First-principles data

monoclinic HfO2 (space group P21/c), Mg on Hf's site next to Si on Hf's site, charge -1, spin 1/2, about C1 symmetry, nucleus: O with 1 O at 2.08 Å and 3 Hf at 2.09 to 2.15 Å, 2.08 Å from the atom with the most spin
functional: HSE06
remark: this charge is never the stable one
net p-electron spin within the atom's projector augmented-wave sphere: 0.379 electrons

hexagonal La2O3, substitutional Mn on the La site, charge +1, spin 3/2, about Cs symmetry, nucleus: O with 1 Mn at 1.83 Å and 3 La at 2.54 to 2.61 Å, 1.83 Å from the atom with the most spin
functional: HSE06
remark: this charge is never the stable one
net p-electron spin within the atom's projector augmented-wave sphere: 0.039 electrons